Crystal & Space group & Case & Theory & Remark & Principal component of A(¹⁷⁷Hf) with the smallest absolute value [MHz] & ¹⁷⁷Hf principal hyperfine coupling constant (middle by magnitude) [MHz] & Largest-magnitude principal value of the ¹⁷⁷Hf hyperfine tensor [MHz] \\
\hline
polar orthorhombic HfO$_{2}$ & Pca2$_{1}$ & Ti$_{Hf}$, charge -2, spin 1, about C1 symmetry, nucleus: Hf with 7 O at 2.06 to 2.23 Å, 3.38 Å from the atom with the most spin & HSE06 & hardly checked against measurements for such a metal; the electron may be partly the host's own; the isotropic part lacks core polarization & 3.21 & 3.44 & 3.66 \\